Relaxed structures from a DFT study of interstitial H in amorphous In-La oxide (In:La = 5:1)

They can include metastable forms and reference structures, such as a clean host or a free molecule. Learned potentials proposed many of the starting structures, and made any amorphous part.

A periodic cell (HIn50La10O90, charge -1), relaxed in HSE06:
151
Lattice="12.749 0 0 0 12.749 0 0 0 12.749" pbc="T T T"
In 8.667 0.514 0.119
O 0.338 6.565 0.078
La 6.151 10.237 0.238
In 3.627 3.69 0.277
In 9.675 3.959 0.438
In 7.886 6.846 0.447
O 3.069 6.107 0.493
In 5.493 0.542 0.96
O 5.891 6.795 1.001
O 11.326 8.446 1.033
O 7.192 1.757 1.152
O 12.526 3.238 1.214
O 8.091 8.937 1.201
In 11.753 12.238 1.242
In 1.051 4.965 1.257
O 9.657 6 1.373
O 9.572 11.972 1.462
O 1.03 0.206 1.571
In 3.708 7.799 1.743
La 2.673 11.392 1.698
O 5.055 3.709 1.84
O 1.878 8.953 1.77
H 7.556 4.597 1.863
O 2.336 3.28 2.038
O 9.579 2.836 2.137
O 6.491 11.815 2.34
In 10.049 9.319 2.378
O 4.053 0.6 2.465
O 4.884 9.393 2.643
In 0.754 1.942 2.682
In 5.964 5.436 2.66
O 11.851 10.533 2.75
In 7.573 2.77 2.903
O 0.692 5.976 3.019
O 11.705 0.564 3.228
In 6.878 8.926 3.218
In 3.959 2.651 3.31
In 8.388 12.054 3.267
O 4.389 6.615 3.38
La 0.369 8.257 3.36
In 9.339 6.076 3.486
O 7.422 6.949 3.506
O 10.65 7.744 3.684
O 8.622 10.04 3.681
In 10.604 2.282 3.909
In 5.367 12.536 4.044
O 8.687 1.226 4.064
O 5.822 1.845 4.139
O 7.053 4.352 4.24
O 12.632 2.88 4.297
O 10.416 4.49 4.279
In 12.571 4.903 4.516
O 3.636 11.431 4.468
In 11.895 11.599 4.543
O 2.562 1.767 4.727
O 2.441 8.133 4.737
O 4.127 4.146 4.889
In 4.063 9.428 4.903
In 3.286 6.149 5.051
O 7.12 11.977 5.146
O 6.106 8.999 5.249
O 12.277 9.428 5.396
In 6.075 3.272 5.734
O 1.648 5.019 5.73
O 10.231 11.91 5.694
In 2.489 0.044 5.85
O 9.108 6.584 5.756
In 10.725 8.011 5.788
O 0.836 11.646 5.807
O 11.951 6.209 6.014
La 6.873 6.686 6.118
In 8.665 0.589 6.163
O 10.302 2.097 6.163
In 2.641 3.218 6.309
In 7.448 10.397 6.461
La 9.933 4.62 6.635
O 9.116 9.203 6.693
In 1.064 9.684 6.799
O 7.067 1.742 6.945
O 4.404 6.512 6.926
O 7.514 4.468 6.954
O 3.189 9.678 6.98
O 4.098 12.651 7.098
O 4.623 2.968 7.216
O 1.281 1.695 7.361
In 11.87 1.94 7.584
In 0.67 5.647 7.556
O 12.001 4.05 7.695
O 1.383 7.692 7.781
O 11.316 8.211 7.841
La 10.612 10.944 7.845
O 8.37 11.999 7.864
O 6.12 10.092 7.964
In 5.293 1.221 8.242
O 2.221 4.222 8.28
In 3.389 7.763 8.257
O 7.422 7.338 8.412
In 4.22 10.961 8.377
In 7.893 2.975 8.489
In 9.418 7.915 8.511
O 0.204 10.294 8.679
O 11.527 0.309 8.874
O 9.901 2.838 8.995
O 9.705 5.796 9.001
La 4.487 4.525 9.114
In 1.756 2.426 9.321
In 12.718 8.245 9.409
O 9.55 9.725 9.479
O 3.849 2.106 9.614
O 0.144 6.017 9.643
In 6.423 8.803 9.576
O 4.287 9.091 9.581
O 5.308 12.319 9.617
O 6.986 1.558 9.729
O 6.811 4.309 9.652
In 11.3 4.529 9.749
O 3.41 6.423 10.034
O 2.776 11.459 9.966
In 7.42 12.137 9.951
O 12.486 2.778 10.102
In 7.993 5.922 10.281
In 10.453 1.332 10.453
La 0.409 11.879 10.632
O 6.434 7.205 10.939
O 1.536 8.341 10.944
O 7.191 10.167 10.912
O 9.305 12.345 10.938
In 3.766 0.381 10.994
O 1.695 1.12 11.033
O 11.591 8.401 11.125
In 1.639 6.16 11.21
In 3.08 9.754 11.225
O 4.828 4.515 11.523
O 9.113 7.384 11.564
La 6.661 2.96 11.712
La 9.704 9.837 11.677
O 10.995 4.763 11.794
O 9.168 2.288 11.897
In 4.735 6.608 11.907
O 1.763 4.076 11.986
O 11.743 0.816 12.13
In 0.319 2.438 12.124
O 7.963 4.894 12.176
O 6.847 12.449 12.24
O 11.764 10.878 12.348
O 4.508 1.828 12.372
O 1.628 10.701 12.409
In 10.999 6.767 12.452
O 4.303 8.702 12.539
In 0.303 9.048 12.679
O 4.215 11.714 12.697

A periodic cell (HIn50La10O90, charge -1), relaxed in r2SCAN:
151
Lattice="12.749 0 0 0 12.749 0 0 0 12.749" pbc="T T T"
O 0.278 6.647 0.093
In 3.596 3.66 0.248
In 9.697 3.947 0.333
O 2.956 6.064 0.304
In 7.718 6.857 0.307
La 6.135 10.187 0.402
O 8.218 8.962 0.799
In 5.498 0.494 0.892
O 7.24 1.731 1.06
O 11.225 8.558 1.075
O 1.096 0.573 1.24
O 5.831 6.729 1.222
In 11.842 12.245 1.162
O 12.484 3.298 1.309
In 1.062 5.007 1.295
O 9.626 11.933 1.254
O 9.437 6.128 1.396
O 5.175 3.619 1.747
In 3.555 7.777 1.723
O 1.786 8.895 1.652
La 2.446 11.441 1.763
O 9.53 3.076 2.146
O 2.374 3.314 2.064
O 6.583 11.783 2.284
In 9.559 8.803 2.405
O 4.14 0.567 2.472
O 0.055 10.855 2.607
In 0.761 2.001 2.735
In 7.559 2.702 2.815
O 4.75 9.226 2.846
In 5.459 5.389 2.866
O 0.436 6.018 2.973
O 3.435 6.155 2.975
O 11.714 0.621 3.093
In 8.527 12.036 3.071
In 4.008 2.585 3.247
La 0.23 8.321 3.279
In 9.243 5.803 3.511
O 7.398 4.649 3.583
In 6.672 8.469 3.552
O 10.589 7.551 3.703
O 9.888 10.55 3.744
In 10.628 2.328 3.848
O 8.785 1.191 3.921
In 5.503 12.5 4.015
O 5.966 1.876 4.076
O 10.532 4.435 4.338
In 12.007 11.569 4.428
O 12.693 2.801 4.482
O 5.621 6.818 4.47
O 3.747 11.485 4.467
O 4.48 4.223 4.641
In 12.631 4.888 4.553
O 2.643 1.759 4.693
H 9.599 10.193 4.704
O 2.361 8.238 4.893
In 4.065 9.486 4.973
O 7.339 11.928 4.985
In 3.429 6.25 5.056
O 12.178 9.396 5.363
O 8.95 6.564 5.622
O 6.101 9.195 5.566
O 1.048 11.457 5.637
In 6.071 3.268 5.695
O 1.776 5.006 5.691
In 10.622 7.936 5.836
In 2.571 0.003 5.857
In 8.725 0.634 6.047
O 9.314 9.67 6.044
O 10.953 12.533 5.97
O 10.097 2.289 6.087
O 11.944 6.16 6.098
In 2.533 3.136 6.307
La 6.806 6.719 6.497
In 1.176 9.519 6.591
In 7.462 10.505 6.566
La 9.997 4.63 6.709
O 7.001 1.682 6.848
O 7.483 4.396 6.785
In 11.851 1.6 7.125
O 4.523 2.936 7.101
O 4.36 6.355 7.125
O 3.311 9.602 7.085
O 4.22 12.548 7.067
O 1.314 1.521 7.255
In 0.683 5.542 7.557
O 12.087 3.816 7.65
O 1.405 7.604 7.741
O 8.508 12.078 7.705
La 10.691 10.86 7.771
O 11.165 8.209 7.875
In 5.23 1.211 8.231
O 2.126 4.099 8.285
O 6.396 10.347 8.316
In 7.888 2.869 8.384
In 3.393 7.744 8.357
In 4.29 10.909 8.448
O 0.273 10.214 8.522
O 7.659 7.387 8.65
O 11.663 0.287 8.828
O 9.862 2.827 8.935
O 9.745 5.652 9.047
La 4.356 4.444 9.095
In 1.564 2.31 9.286
In 9.767 7.794 9.324
In 0.066 8.234 9.323
O 6.752 4.25 9.505
O 9.412 9.833 9.452
O 6.95 1.496 9.635
O 3.736 2.063 9.562
O 0.133 5.972 9.623
In 6.564 8.786 9.743
O 4.415 9.031 9.667
O 5.237 12.343 9.693
In 11.341 4.404 9.753
O 2.763 11.359 9.941
In 7.364 12.033 9.894
O 3.362 6.388 10.066
In 10.541 1.337 10.337
O 12.429 2.706 10.288
In 7.942 5.758 10.261
La 0.414 11.767 10.496
O 9.296 12.364 10.799
O 11.445 8.335 10.918
O 1.512 8.376 10.943
In 3.693 0.333 11.004
O 1.64 1.006 10.981
O 6.475 7.13 11.132
O 7.189 10.164 11.1
In 1.577 6.12 11.238
In 3.131 9.762 11.304
O 9.106 7.293 11.401
O 4.833 4.47 11.498
La 6.615 2.858 11.636
O 9.183 2.326 11.773
O 10.975 4.859 11.787
La 9.677 9.998 11.753
In 4.675 6.558 11.916
O 1.696 3.982 12.024
O 11.634 0.769 12.152
O 7.871 4.823 12.228
O 6.846 12.486 12.166
In 0.386 2.241 12.314
O 11.825 10.821 12.257
O 4.455 1.794 12.351
O 1.643 10.743 12.421
In 10.942 6.83 12.5
O 4.311 8.63 12.599
In 8.719 0.524 12.708
In 0.312 9.049 12.703
O 4.194 11.65 12.727

A periodic cell (HIn50La10O90, charge -1), relaxed in HSE06:
151
Lattice="12.749 0 0 0 12.749 0 0 0 12.749" pbc="T T T"
O 4.183 11.672 0.013
O 0.266 6.625 0.072
In 3.59 3.662 0.255
In 9.676 3.951 0.323
O 2.951 6.084 0.305
In 7.723 6.866 0.298
La 6.129 10.203 0.421
O 8.223 8.972 0.79
In 5.475 0.516 0.9
O 7.209 1.761 1.054
O 11.229 8.54 1.066
In 11.831 12.246 1.15
O 1.085 0.551 1.227
O 12.489 3.306 1.241
O 5.844 6.712 1.199
In 1.054 5.012 1.275
O 9.625 11.978 1.262
O 9.435 6.135 1.386
In 3.554 7.788 1.733
O 1.78 8.893 1.66
La 2.426 11.443 1.734
O 5.132 3.635 1.757
O 9.546 3.05 2.123
O 2.361 3.31 2.066
O 6.599 11.803 2.276
In 9.56 8.779 2.39
O 4.143 0.585 2.491
O 0.048 10.859 2.607
In 0.726 2.018 2.654
In 7.583 2.699 2.816
In 5.482 5.394 2.86
O 4.772 9.206 2.862
O 0.455 6.016 2.965
O 3.481 6.178 2.989
O 11.721 0.627 3.076
In 8.535 12.031 3.076
In 4 2.602 3.261
La 0.237 8.317 3.284
O 7.431 4.66 3.505
In 9.26 5.802 3.506
In 6.687 8.458 3.573
O 10.597 7.551 3.699
O 9.875 10.531 3.719
In 10.641 2.322 3.842
O 8.8 1.184 3.922
In 5.529 12.519 3.994
O 5.991 1.892 4.076
O 10.537 4.425 4.331
O 12.712 2.824 4.401
In 12.061 11.584 4.426
In 12.646 4.892 4.542
O 5.67 6.797 4.481
O 3.822 11.488 4.512
O 4.51 4.227 4.643
H 9.602 10.185 4.66
O 2.72 1.769 4.767
O 2.405 8.229 4.906
In 4.09 9.485 4.988
O 7.34 11.927 4.977
In 3.452 6.24 5.061
O 12.212 9.372 5.359
O 8.967 6.545 5.621
O 6.12 9.184 5.583
O 1.109 11.434 5.605
In 6.051 3.245 5.719
O 1.788 5 5.7
In 10.627 7.93 5.831
In 2.608 12.739 5.847
In 8.708 0.649 6.037
O 11.042 12.521 5.973
O 10.122 2.262 6.081
O 11.947 6.14 6.087
O 9.318 9.649 6.054
In 2.528 3.137 6.341
La 6.826 6.691 6.5
In 1.19 9.518 6.6
In 7.475 10.507 6.57
La 10.006 4.608 6.692
O 7.49 4.372 6.764
O 6.991 1.676 6.873
O 4.523 2.953 7.136
O 4.375 6.363 7.129
O 3.316 9.604 7.1
O 4.172 12.563 7.145
In 11.84 1.563 7.152
O 1.278 1.54 7.271
In 0.671 5.54 7.556
O 8.56 12.07 7.63
O 12.062 3.827 7.662
O 1.408 7.603 7.753
La 10.683 10.847 7.751
O 11.159 8.19 7.872
In 5.205 1.222 8.266
O 2.116 4.104 8.292
In 3.397 7.739 8.348
O 6.408 10.393 8.336
In 7.867 2.873 8.398
O 0.265 10.206 8.521
In 4.285 10.91 8.472
O 7.645 7.409 8.648
O 11.636 0.27 8.854
O 9.833 2.812 8.947
O 9.721 5.65 9.037
La 4.334 4.447 9.121
In 1.552 2.314 9.278
In 9.756 7.792 9.309
In 0.054 8.231 9.318
O 6.737 4.261 9.5
O 9.434 9.827 9.46
O 3.714 2.078 9.576
O 0.13 5.97 9.618
O 6.918 1.507 9.652
In 11.323 4.409 9.74
In 6.557 8.8 9.742
O 4.413 9.027 9.657
O 5.207 12.354 9.727
O 2.762 11.343 9.972
In 7.301 12.047 9.985
O 3.36 6.396 10.071
In 10.512 1.322 10.344
O 12.422 2.72 10.268
In 7.925 5.772 10.252
La 0.41 11.76 10.501
O 9.245 12.371 10.819
O 11.438 8.326 10.912
O 1.491 8.372 10.948
In 3.668 0.337 11.021
O 1.625 1.001 10.961
O 6.462 7.133 11.12
O 7.175 10.155 11.116
In 1.578 6.124 11.231
In 3.113 9.732 11.3
O 9.099 7.296 11.389
O 4.826 4.476 11.509
La 6.604 2.885 11.641
La 9.674 9.99 11.735
O 9.169 2.315 11.788
O 10.937 4.86 11.768
In 4.68 6.56 11.936
O 1.709 3.989 12.02
O 11.649 0.761 12.121
O 7.869 4.831 12.21
O 6.828 12.475 12.202
O 4.452 1.803 12.345
In 0.37 2.256 12.262
O 11.818 10.816 12.256
O 1.636 10.723 12.419
In 10.937 6.826 12.477
O 4.31 8.646 12.609
In 8.687 0.535 12.728
In 0.3 9.043 12.704

A periodic cell (HIn50La10O90, charge -1), relaxed in r2SCAN:
151
Lattice="12.749 0 0 0 12.749 0 0 0 12.749" pbc="T T T"
La 6.146 10.134 0.022
In 8.733 0.475 0.139
O 0.35 6.509 0.19
In 3.716 3.647 0.276
In 9.678 3.904 0.394
O 3.06 6.032 0.488
In 7.805 6.83 0.454
In 5.564 0.417 0.963
O 7.22 1.73 1.072
O 5.835 6.67 1.055
O 11.303 8.413 1.104
O 8.05 8.933 1.169
O 12.643 3.236 1.325
In 1.198 4.957 1.33
In 11.822 12.199 1.282
O 9.459 5.904 1.488
In 3.596 7.908 1.539
O 9.629 11.943 1.509
O 1.125 0.166 1.629
O 1.73 8.938 1.697
La 2.783 11.312 1.707
O 5.266 3.746 1.807
O 9.562 2.803 2.083
O 2.476 3.259 2.054
O 4.859 9.578 2.159
In 9.942 9.264 2.406
O 6.596 11.841 2.422
O 4.146 0.602 2.501
In 0.882 1.889 2.766
O 11.814 10.496 2.789
In 7.565 2.623 2.874
In 5.686 5.561 2.889
In 6.722 9.081 3.062
O 11.75 0.578 3.223
O 1.073 5.972 3.195
In 4.09 2.659 3.294
O 4.142 7.01 3.292
La 0.166 8.285 3.331
In 8.519 12.048 3.392
In 9.081 6.001 3.596
O 7.148 7.063 3.603
O 10.537 7.677 3.717
O 8.551 10.002 3.726
In 10.663 2.326 3.866
O 7.367 4.403 3.926
O 8.754 1.289 4.061
In 5.381 12.491 4.1
O 5.898 1.903 4.198
O 12.72 2.856 4.345
O 10.477 4.492 4.259
O 3.609 11.36 4.413
O 4.466 4.493 4.517
In 12.605 4.883 4.495
In 11.87 11.622 4.548
O 2.667 1.786 4.739
In 2.956 6.228 4.737
O 1.949 8.527 4.824
O 6.012 9.409 5.025
In 3.907 9.315 5.094
O 7.147 12.204 5.217
O 10.047 11.92 5.502
In 6.131 3.502 5.621
O 11.946 9.553 5.62
O 8.989 6.55 5.729
O 1.717 4.917 5.756
O 0.805 11.661 5.811
In 2.557 12.698 5.811
O 12.025 6.237 5.948
In 10.593 7.944 5.864
O 10.41 2.118 6.123
O 4.158 7.313 6.098
In 8.707 0.754 6.183
La 6.705 7.343 6.231
In 2.577 3.113 6.41
In 7.471 10.591 6.431
La 9.973 4.693 6.619
O 8.925 9.136 6.731
In 1.058 9.55 6.67
O 7.163 4.944 6.822
O 4.308 12.679 6.944
O 7.3 2.149 6.985
O 3.127 9.822 7.045
O 4.626 3.054 7.052
O 1.339 1.641 7.436
In 11.921 1.888 7.612
In 0.697 5.634 7.578
O 12.034 4.04 7.683
O 6.114 9.749 7.727
La 10.745 10.979 7.704
H 6.941 4.871 7.772
O 1.447 7.617 7.807
O 8.376 12.063 7.851
O 11.031 7.657 7.985
In 3.545 7.759 8.146
In 5.407 1.316 8.158
O 2.247 4.21 8.33
O 5.514 6.845 8.329
In 4.335 10.968 8.319
O 0.156 10.118 8.582
In 9.136 8.112 8.683
In 8.232 2.921 8.761
O 11.738 0.139 8.877
O 10.174 2.374 8.909
O 9.468 4.945 9.031
La 4.541 4.655 9.091
In 1.843 2.421 9.418
In 12.596 8.153 9.379
O 6.865 4.296 9.508
In 6.382 8.536 9.488
O 9.932 9.884 9.464
O 5.418 12.311 9.504
O 3.963 2.066 9.569
O 4.322 9.154 9.555
O 7.071 1.507 9.716
O 0.122 5.944 9.688
In 11.379 4.396 9.786
O 2.815 11.487 9.867
In 7.513 12.088 9.94
O 3.369 6.419 10.11
O 12.562 2.692 10.176
In 8.114 5.874 10.36
In 10.629 1.152 10.524
La 0.496 11.794 10.564
O 7.268 10.061 10.692
O 1.46 8.312 10.935
In 3.845 0.335 10.951
O 9.386 12.263 11.004
O 1.784 1.071 11.077
O 6.564 7.165 11.115
In 3.033 9.694 11.089
In 1.616 6.133 11.241
O 11.59 8.32 11.192
O 4.874 4.457 11.473
La 6.645 2.875 11.682
O 9.182 7.29 11.656
La 9.778 9.821 11.687
O 9.222 2.236 11.812
O 11.032 4.734 11.831
In 4.747 6.53 11.884
O 1.831 4.002 11.982
O 11.837 0.773 12.234
In 0.43 2.38 12.226
O 7.914 4.793 12.234
O 6.922 12.373 12.195
O 4.56 1.768 12.398
O 4.266 8.597 12.367
O 1.716 10.696 12.365
O 11.83 10.836 12.381
In 11.016 6.717 12.565
O 4.286 11.693 12.638
In 0.322 9.038 12.69

A periodic cell (HIn50La10O90, charge -1), relaxed in HSE06:
151
Lattice="12.749 0 0 0 12.749 0 0 0 12.749" pbc="T T T"
In 8.691 0.476 0.134
La 6.146 10.166 0.06
O 0.346 6.485 0.162
In 3.711 3.649 0.273
In 9.669 3.907 0.403
In 7.817 6.824 0.445
O 3.058 6.058 0.473
In 5.543 0.458 0.957
O 5.865 6.64 1.05
O 7.205 1.762 1.071
O 11.322 8.397 1.106
O 8.052 8.92 1.171
O 12.641 3.237 1.26
In 1.194 4.96 1.32
In 11.804 12.189 1.278
O 9.44 5.905 1.501
In 3.596 7.914 1.538
O 9.622 11.99 1.495
O 1.103 0.135 1.646
O 1.737 8.949 1.695
La 2.777 11.322 1.689
O 5.208 3.748 1.814
O 9.563 2.84 2.11
O 2.451 3.249 2.055
O 4.897 9.545 2.167
In 9.954 9.226 2.409
O 6.595 11.886 2.393
O 4.138 0.61 2.499
In 0.83 1.901 2.69
O 11.786 10.495 2.799
In 7.584 2.605 2.887
In 5.687 5.539 2.879
In 6.739 9.033 3.077
O 11.736 0.578 3.218
O 1.018 5.977 3.173
O 4.116 6.941 3.249
In 4.068 2.66 3.302
La 0.188 8.299 3.337
In 8.504 12.041 3.352
In 9.084 5.989 3.607
O 7.145 7.034 3.624
O 10.552 7.668 3.726
O 8.556 10.011 3.68
In 10.661 2.326 3.885
O 7.35 4.383 3.908
O 8.771 1.256 4.056
In 5.407 12.506 4.07
O 5.899 1.902 4.187
O 12.716 2.874 4.277
O 10.472 4.491 4.284
O 3.669 11.363 4.422
O 4.471 4.476 4.531
In 12.602 4.89 4.497
In 11.882 11.628 4.546
In 2.988 6.213 4.749
O 2.717 1.793 4.795
O 1.974 8.544 4.813
O 6.027 9.373 5.037
In 3.924 9.326 5.119
O 7.163 12.175 5.198
In 6.127 3.487 5.62
O 11.972 9.536 5.615
O 10.12 11.941 5.576
O 1.726 4.918 5.748
O 9 6.557 5.736
O 0.848 11.647 5.76
In 2.591 12.686 5.781
In 10.604 7.945 5.866
O 12.018 6.211 5.973
O 10.403 2.131 6.147
O 4.169 7.323 6.083
In 8.719 0.735 6.178
La 6.714 7.333 6.241
In 2.591 3.12 6.43
In 7.459 10.593 6.456
La 9.991 4.706 6.63
O 8.927 9.153 6.716
In 1.068 9.552 6.666
O 7.162 4.932 6.802
O 7.311 2.13 6.975
O 4.269 12.679 6.998
O 4.643 3.058 7.073
O 3.13 9.821 7.052
O 1.302 1.689 7.451
In 0.707 5.625 7.582
In 11.899 1.903 7.654
O 12.025 4.051 7.703
H 6.949 4.856 7.749
La 10.753 10.969 7.721
O 1.462 7.607 7.802
O 6.108 9.768 7.753
O 8.363 12.061 7.851
O 11.029 7.712 7.984
In 3.55 7.759 8.134
In 5.388 1.318 8.173
O 2.27 4.225 8.326
O 5.498 6.845 8.316
In 4.321 10.968 8.344
O 0.161 10.114 8.576
In 8.222 2.899 8.744
In 9.124 8.131 8.661
O 11.723 0.139 8.9
O 10.16 2.378 8.954
O 9.477 4.96 9.024
La 4.551 4.664 9.112
In 1.847 2.431 9.4
In 12.602 8.155 9.375
O 6.878 4.285 9.495
In 6.369 8.535 9.501
O 9.892 9.895 9.468
O 5.406 12.317 9.515
O 3.951 2.069 9.57
O 4.306 9.142 9.55
O 7.061 1.507 9.716
O 0.127 5.955 9.684
In 11.376 4.415 9.792
O 2.821 11.475 9.9
In 7.492 12.078 9.943
O 3.38 6.413 10.128
O 12.582 2.731 10.159
In 8.123 5.863 10.354
In 10.603 1.126 10.541
La 0.508 11.808 10.583
O 7.235 10.061 10.717
O 1.454 8.312 10.942
In 3.841 0.341 10.952
O 9.348 12.258 11.013
O 1.783 1.077 11.055
O 6.561 7.131 11.085
In 3.032 9.673 11.096
In 1.626 6.137 11.238
O 11.591 8.329 11.184
O 4.886 4.456 11.481
La 6.649 2.884 11.67
O 9.183 7.288 11.655
La 9.775 9.812 11.67
O 9.229 2.221 11.844
O 10.996 4.747 11.826
In 4.758 6.528 11.9
O 1.844 4.009 11.991
O 11.869 0.76 12.197
In 0.43 2.394 12.178
O 7.926 4.784 12.22
O 6.893 12.391 12.204
O 4.56 1.783 12.378
O 4.288 8.61 12.374
O 1.716 10.685 12.363
O 11.822 10.832 12.382
In 11.022 6.723 12.548
In 0.316 9.043 12.684
O 4.277 11.716 12.664

A periodic cell (In50La10O90), relaxed in r2SCAN:
150
Lattice="12.749 0 0 0 12.749 0 0 0 12.749" pbc="T T T"
In 0.314 9.033 0.003
In 8.676 0.544 0.093
O 0.275 6.63 0.085
La 6.111 10.268 0.237
In 3.627 3.717 0.279
In 9.631 3.931 0.384
In 7.736 6.855 0.402
O 2.984 6.091 0.502
O 11.128 8.496 0.83
In 5.471 0.554 0.929
O 7.171 1.803 1.058
O 5.772 6.716 1.116
In 1.026 4.978 1.248
O 7.998 8.897 1.168
In 11.756 12.204 1.213
O 12.543 3.214 1.281
O 9.455 5.942 1.39
O 9.556 11.911 1.383
O 1.046 0.238 1.519
In 3.607 7.852 1.7
La 2.676 11.398 1.715
O 5.164 3.789 1.797
O 1.746 8.944 1.78
O 9.563 2.779 2.06
O 2.389 3.319 2.06
O 6.496 11.872 2.306
In 9.97 9.196 2.382
O 4.065 0.663 2.469
O 4.785 9.518 2.545
In 0.829 1.925 2.717
O 11.798 10.461 2.697
In 7.589 2.582 2.879
In 5.739 5.52 2.915
O 0.722 5.975 3.028
O 11.716 0.525 3.196
In 6.76 8.917 3.176
In 8.419 11.987 3.25
In 4.04 2.721 3.288
La 0.272 8.225 3.446
In 9.166 5.925 3.521
O 4.232 6.959 3.491
O 7.264 6.962 3.601
O 10.6 7.638 3.66
O 8.552 9.976 3.654
In 10.646 2.269 3.853
O 7.401 4.37 3.866
O 8.748 1.163 4.009
In 5.353 12.57 4.044
O 5.876 1.914 4.136
O 10.486 4.421 4.248
O 12.706 2.811 4.369
O 3.585 11.459 4.389
In 12.6 4.859 4.5
In 11.842 11.551 4.508
O 4.56 4.474 4.593
O 2.667 1.825 4.728
In 3.987 9.442 4.837
O 2.227 8.271 4.927
O 7.101 12.035 5.106
In 3.314 6.23 5.166
O 6.021 9.122 5.186
O 12.091 9.457 5.458
In 6.192 3.456 5.644
O 10.128 11.839 5.618
O 1.756 4.96 5.711
O 9.11 6.464 5.665
O 0.862 11.583 5.674
In 2.494 0.022 5.811
In 10.597 7.955 5.829
O 12.007 6.208 5.993
In 8.666 0.599 6.13
O 10.311 2.059 6.104
In 2.543 3.12 6.391
La 7.072 7.138 6.39
In 7.404 10.478 6.435
La 9.971 4.58 6.624
O 8.868 9.042 6.581
In 1.105 9.604 6.652
O 7.075 1.816 6.848
O 7.519 4.541 6.895
O 4.59 3.041 7.042
O 4.443 6.532 7.005
O 3.227 9.684 6.994
O 4.185 12.623 6.979
O 1.293 1.59 7.373
In 11.846 1.858 7.549
In 0.679 5.62 7.544
O 12.062 3.975 7.667
O 1.418 7.648 7.752
La 10.566 10.78 7.757
O 8.311 11.99 7.824
O 11.218 8.167 7.864
O 6.104 9.854 7.894
In 5.306 1.253 8.118
O 2.178 4.174 8.312
In 3.42 7.828 8.293
In 4.277 10.94 8.341
In 7.921 2.98 8.426
O 0.231 10.256 8.566
O 7.66 7.322 8.687
O 11.525 0.21 8.832
O 9.938 2.745 8.89
La 4.455 4.572 9.023
O 9.719 5.613 9.092
In 9.745 7.769 9.239
In 0.049 8.252 9.332
In 1.738 2.386 9.362
O 3.872 2.086 9.529
O 9.473 9.815 9.499
O 5.333 12.314 9.533
O 6.993 1.546 9.626
O 6.752 4.263 9.58
O 0.142 5.979 9.625
In 6.508 8.791 9.655
O 4.34 9.109 9.654
In 11.343 4.438 9.759
O 2.778 11.457 9.907
In 7.439 12.155 9.924
O 3.366 6.454 10.044
O 12.45 2.673 10.142
In 7.896 5.82 10.307
In 10.479 1.29 10.414
La 0.414 11.827 10.535
O 11.366 8.238 10.838
In 3.783 0.366 10.938
O 9.316 12.334 10.945
O 1.706 1.085 11.042
O 1.456 8.376 10.973
O 7.19 10.212 10.951
O 6.427 7.21 11.1
In 1.589 6.149 11.209
In 3.068 9.777 11.222
O 4.771 4.514 11.461
O 9.05 7.321 11.486
La 6.581 2.884 11.625
La 9.685 9.925 11.742
O 9.155 2.299 11.795
O 11.023 4.728 11.824
In 4.666 6.587 11.929
O 1.709 4.06 11.991
O 11.713 0.765 12.159
In 0.327 2.358 12.194
O 7.835 4.832 12.241
O 6.819 12.538 12.161
O 11.812 10.811 12.273
O 4.448 1.837 12.354
In 10.929 6.738 12.409
O 1.641 10.717 12.423
O 4.249 8.679 12.548
O 4.204 11.726 12.661
